| compound | symmetry | case | theory | remark | result |
|---|---|---|---|---|---|
| B3 aluminum antimonide | - | oxygen in an interstitial position, charge state -2, free-carrier scattering neglected, defect concentration 1 × 10²⁰ cm⁻³ | r2SCAN + T-matrix and Boltzmann transport | this method missed its lab check on dopants that give free carriers; the defect's scattering is probably a little low | mean phonon-defect scattering rate (0.5 THz) 0.21 ns⁻¹; mean phonon-defect scattering rate (1 THz) 3.9 ns⁻¹; mean phonon-defect scattering rate (1.5 THz) 40 ns⁻¹; mean phonon-defect scattering rate (2 THz) 95 ns⁻¹; mean phonon-defect scattering rate (3 THz) 120 ns⁻¹ |
| amorphous In-Ga-Zn oxide (In:Ga:Zn = 3:1:2) | - | In atom (neighbours O at 2.03, 2.05, 2.17, 2.19 and 2.43 Å; H at 2.31 Å; nearest metal Zn at 2.91 Å; 2.31 Å from the defect) at interstitial H (charge 0; as H on metal; nearest metals Zn at 1.8 Å, In at 2.3 Å, In at 2.8 Å, Zn at 3.0 Å and Ga at 3.1 Å) | r2SCAN | a learned potential made the glass; the structure isn't a minimum in HSE06; this form is never the stable one in HSE06 | net s spin on the atom (in its PAW sphere) -0.005 electrons; net p spin on the atom (in its PAW sphere) -0.001 electrons; net d spin on the atom (in its PAW sphere) 0.006 electrons |
| single Ru adatom on the Mo(110) surface alloy with 25 at.% Au in the outermost layer | - | - | transition-state theory on RPBE with r2SCAN+rVV10's prefactor | not checked against measurements; the added element's arrangement is assumed | rate per path of hopping in the easiest direction (25 °C) 2.2e-11 s⁻¹; rate per path of hopping in the easiest direction (100 °C) 9e-07 s⁻¹; rate per path of hopping in the easiest direction (250 °C) 0.17 s⁻¹; rate per path of hopping in the easiest direction (400 °C) 140 s⁻¹ |
| amorphous Al2O3 with a surface fluorine density of 7.2 nm⁻² | - | Cl atom (in Cl3Hf; bonded to Hf; Cl-Hf 2.33 Å) of reacted HfCl4 (split into Cl3Hf (on F and O) and Cl (on Al)), surface coverage 0.90 nm⁻² | r2SCAN ΔSCF on r2SCAN+rVV10 geometries | its lab check passed, but had no case like this; one small patch, and a learned potential made the glass; the surface is metastable, as it has a lower form; other products may be lower | core-level Cl 2p3/2 binding energy (from the vacuum level of the adsorbate-free surface, calibrated to one measured line) 205.33 eV |
| reaction AlBr3(C2H4)(g) + e⁻ → AlBr2(C2H4)⁻(g) + Br(g) | - | - | PBE0-D3(BJ)//ωB97X-D3(BJ) | not checked against measurements | thermochemical threshold energy at 0 K 1.47 eV |
| SiH2(NEt2)2 adsorbed on bare Si0.5Ge0.5(100), with buckled dimers (p(2×2)) | - | molecular adsorption, coverage 0.41 nm⁻² | rev-vdW-DF2//r2SCAN+rVV10 | the same calculation in r2SCAN+rVV10 missed its lab check; one random arrangement of the alloy | adsorption energy (negative if bound) -1.52 eV |
| bare Rh(111) surface | - | Si atom (in C6H18N3Si; bonded to 3 N, and to 2 Rh of the surface) of reacted SiH(NMe2)3 (split into C6H18N3Si (on Rh) and H (on Rh)), surface coverage 1.01 nm⁻² | r2SCAN ΔSCF on r2SCAN+rVV10 geometries | its lab check passed, but had no case like this; other products may be lower | core-level Si 2p3/2 binding energy (from the Fermi level, calibrated to one measured line) 100.78 eV |
| reaction Ru(acac)2(CO)2* → Ru(acac)(CO)2* + acac* on Ru/Si-terminated CsCl-type RuSi(110) | - | acac: acetylacetonate | RPBE//rev-vdW-DF2 | DFT didn't follow the whole path | energy of the transition state relative to the gas-phase reactant 2.72 eV |
| reaction Al(N(CH3)2)(Cp)* → Al(N(CH3)2)* + (Cp)* on Al-terminated γ-TiAl(110) | - | - | r2SCAN+rVV10//rev-vdW-DF2 | the same calculation in rev-vdW-DF2 missed its lab check; the slab's lower magnetic state isn't used | activation barrier from the adsorbed reactant 0.93 eV |
| tetragonal polymorph of HfO2 (P42/nmc) with cerium replacing 6.25% of the host cations | - | +3% biaxial strain relative to the polar phase's (111) plane, lowest-energy orientation for this phase, one Hf30Ce2O64 SQS cell | HSE06 on r2SCAN+rVV10 geometries | not checked against measurements; the tetragonal cell is distorted, and is tetragonal only on average | highest filled level relative to the polar Pca21 film's (aligned at the anions) -0.06 eV; lowest empty level relative to the polar Pca21 film's (aligned at the anions) 0.00 eV |
| surface reaction SiCl2CH3* → SiClCH3* + Cl* on the Ni-terminated δ-Ni2Si(100) surface (axes b < a < c) | - | - | optB88-vdW//rev-vdW-DF2 | not checked against measurements | reaction energy (each species adsorbed separately) -0.07 eV |
| the aqueous cleavage of the Si-O bond of Si(OH)3-OSiH3 (a cluster model of SiO2) by F⁻ | - | 4 further explicit waters, etchant at 1 mol/L, associative path | ωB97M-V/SMD//B3LYP-D4 | this method missed its lab check; the change with temperature is unreliable | Gibbs energy barrier at 80 °C (largest rise from the reactants or any minimum reached first) 67.8 kJ/mol; log10 of the Eyring rate per bond in s⁻¹ (80 °C, 1 mol/L of etchant) 2.8 |
| first transition state in the aqueous cleavage of the Si-O bond of Si(OH)3-OHf(OH)3 (a cluster model of a silicate of Hf) by F⁻ | - | 3 further explicit waters, etchant at 1 mol/L, associative path; at this point: Si-F forms | ωB97M-V/SMD//B3LYP-D4 | - | Si-O Wiberg bond order (bond to the leaving group) 0.61; intrinsic atomic orbital charge on the central Si 1.91 e; intrinsic atomic orbital charge on the leaving O -0.83 e; Si-F Wiberg bond order (forming bond) 0.21 |
| clean TiN (100) facet | - | RuO4 adsorbed on a full inhibitor layer of butanal (bound by butanal → C4H7O* + ½ H2; 5.6 per nm²), surface cell area 1.78 nm², p = 10 Pa | transition-state theory on r2SCAN+rVV10 | not checked against measurements; each molecule is taken to wait as the bound ion; the adsorbed precursor is ionized, so this holds only at about one per cell; with estimated vibrations | log10 of the equilibrium fractional coverage by the intact molecule, ignoring reactions (250 °C) -2.0 |
| the aqueous cleavage of the Si-N bond of Si(OH)2-NH in the ring Si(OH)2NH(SiH2NH)2 (a cluster model of silicon nitride) by water (helped by H3PO4) | - | 3 further explicit waters, etchant at 1 mol/L, associative path | PBE0-D3(BJ)/SMD//B3LYP-D4 | this method missed its lab check | Gibbs energy of the reactant complex relative to the separated reactants (25 °C) 5.1 kJ/mol; Gibbs energy of the first transition state relative to the separated reactants (Si-O forms, 25 °C) 41.7 kJ/mol; Gibbs energy of the first intermediate relative to the separated reactants (adduct, 25 °C) 20.2 kJ/mol; Gibbs energy of the second intermediate relative to the separated reactants (adduct, 25 °C) 18.2 kJ/mol; Gibbs energy of the third transition state relative to the separated reactants (H transfer, 25 °C) 24.4 kJ/mol; Gibbs energy of the third intermediate relative to the separated reactants (adduct, 25 °C) 20.4 kJ/mol |
| YPt2Si2 | I4/mmm | r2SCAN lattice parameters and atomic positions | PBEsol | - | ballistic conductance per area (across the (001) plane) 0.734 ×10¹⁵ S/m²; ballistic conductance per area (across the (100) plane) 0.625 ×10¹⁵ S/m²; ballistic conductance per area (across the (110) plane) 0.613 ×10¹⁵ S/m²; ballistic conductance per area (across the (101) plane) 0.661 ×10¹⁵ S/m²; ballistic conductance per area (across the (111) plane) 0.633 ×10¹⁵ S/m² |
| rock-salt hafnium nitride | - | - | TASK | not checked against measurements | ballistic conductance per area (across the (001) plane) 1.07 ×10¹⁵ S/m²; ballistic conductance per area (across the (110) plane) 1.15 ×10¹⁵ S/m²; ballistic conductance per area (across the (111) plane) 1.18 ×10¹⁵ S/m²; ballistic conductance per area (mean over all planes) 1.14 ×10¹⁵ S/m² |
| clean Mo(110) surface versus an a-SiO2 surface with 4.1 OH groups per nm² | - | initial uptake of bis(tert-butylimido)bis(dimethylamido)molybdenum after the inhibitor pyridine (100 Pa; a layer with a one-molecule gap in each cell wherever it stays), at 10 Pa precursor | transition-state theory on r2SCAN+rVV10 (no better than guessing on published processes) | this method missed its lab check on sticking probabilities; first steps on ideal surfaces, not a film's selectivity; one patch of a glass that a learned potential made; the limits are for a further step that takes 1 s or no time; the slab has a lower form; this approach missed its lab check on selectivity; uptake on Mo(110) is rough; uptake on SiO2 may be too high | lower limit of log10 of the uptake rate on Mo(110) over that on SiO2 (150 °C) -26.3; lower limit of log10 of the uptake rate on Mo(110) over that on SiO2 (250 °C) -23.2; lower limit of log10 of the uptake rate on Mo(110) over that on SiO2 (350 °C) -21.6; upper limit of log10 of the uptake rate on Mo(110) over that on SiO2 (150 °C) -21.1; upper limit of log10 of the uptake rate on Mo(110) over that on SiO2 (250 °C) -18.9; upper limit of log10 of the uptake rate on Mo(110) over that on SiO2 (350 °C) -17.5 |
| bixbyite indium oxide | Ia-3 | hydrogen in an interstitial position, charge +1, C1 symmetry, local vibrational mode: the 2nd highest of 4, a bend or wag of H across its bond to O | r2SCAN | - | isotope shift of the harmonic wavenumber (D in place of the defect's H) -286.6 cm-1; harmonic H/D wavenumber ratio (D in place of the defect's H) 1.382 |
| Si22C22O33H66 model of organosilicate glass (SiCOH) with a methyl-to-silicon ratio of 1 | - | one CO molecule, lowest-energy site in one cell, centered 2.7 Å from the nearest atom of the pristine glass, shortest contact O–H 2.52 Å | r2SCAN+rVV10 | not checked against measurements; the glass is a bond-switching model | solution energy (from the free gas, negative if bound) -0.26 eV; zero-point correction to the solution energy 0.03 eV |
| gaseous GeF(NH2)2⁺ | - | singlet, cation of: diamidofluorogermanium | ωB97X-D3(BJ) | - | Hirshfeld charge on the Ge atom 0.87 e; Hirshfeld charge on the F atom -0.14 e; Hirshfeld charge on each amido ligand 0.14 e |
| YCd3 | Cmcm | geometry optimized at the r²SCAN level, axis convention c < a < b | PBEsol | - | ballistic conductance per area (across the (001) plane) 0.559 ×10¹⁵ S/m²; ballistic conductance per area (across the (100) plane) 0.415 ×10¹⁵ S/m²; ballistic conductance per area (across the (010) plane) 0.430 ×10¹⁵ S/m²; ballistic conductance per area (across the (110) plane) 0.420 ×10¹⁵ S/m²; ballistic conductance per area (across the (101) plane) 0.528 ×10¹⁵ S/m²; ballistic conductance per area (across the (011) plane) 0.549 ×10¹⁵ S/m² |
| reaction Rh(cyclo[CCHCHCHCH])* → Rh* + cyclo[CCHCHCHCH]* on Si-terminated MnP-type RhSi(011) (axes b < a < c) | - | - | r2SCAN+rVV10//rev-vdW-DF2 | the same calculation in rev-vdW-DF2 missed its lab check; the saddle has no imaginary mode on a rigid slab | activation barrier from the adsorbed reactant 1.78 eV |
| IGZO (InGaZnO4) | P2/m | oxygen self-interstitial, cation-ordered structure, total magnetic moment 1 μB for q = -1 and 0 μB for q = -2 | r2SCAN + one-dimensional multiphonon theory with HSE06 coupling | one charge is never the lowest (negative U); such values missed their lab check badly, and real capture can be far faster | direct multiphonon capture cross-section at 300 K (electron capture at charge -1) 1.7e-19 cm² |